First-principles data

## PrRhGe3 [I4mm], (001) surface, ending in Pr over Ge
r2SCAN meta-GGA results
work function: 2.84 eV

## LaAu intermetallic [Pnma], (001) face, terminated by LaAu over LaAu
r2SCAN meta-GGA results
work function: 2.84 eV

## HfTi₂Pd₄Sb₄ (hafnium titanium palladium antimonide) [I4̄2m], (101) face, terminated by a half layer of Sb over Pd
r2SCAN meta-GGA results
work function: 4.36 eV

## TiTaN₂ (titanium tantalum nitride) [P4/mmm], (110) face, terminated by TiTaN₂ over TiTaN₂
r2SCAN meta-GGA results
work function: 2.85 eV

## Ca5Zn2In [I4/mcm], (101) surface, ending in Ca over Ca and Zn
r2SCAN meta-GGA results
work function: 2.66 eV

## BaInP (barium indium phosphide) [Pnma], (101) face, terminated by BaP over Ba
r²SCAN+rVV10 results
work function: 2.78 eV

## (001)-oriented K2NiF4-type Sr₂VO₄ surface, terminated by O over Sr
r2SCAN meta-GGA results
work function: 1.97 eV

## Co₈Ge (cobalt germanide) [I4/mmm], (301) face, terminated by Co₈Ge over Co₈Ge
r2SCAN meta-GGA results
work function: 4.92 eV

## Y₂IrPtSi₄ (yttrium iridium platinum silicide) [Amm2], (011) face, terminated by a half layer of Y over Si and Pt
r2SCAN meta-GGA results
work function: 4.17 eV

## Sc₂CuAu₃ intermetallic [P4mm], (001) face, terminated by Au over Sc
r2SCAN meta-GGA results
work function: 4.84 eV

## NiRh₄Al₃ intermetallic [P4/mmm], (100) face, terminated by NiRh₂Al over Rh₂Al₂
r2SCAN meta-GGA results
work function: 4.81 eV

## (130)-oriented Ba₄Y₂Cu₅FeO₁₄ surface [Cmmm], terminated by a half layer of O over a half layer of O, O and O
r2SCAN meta-GGA results
work function: 5.31 eV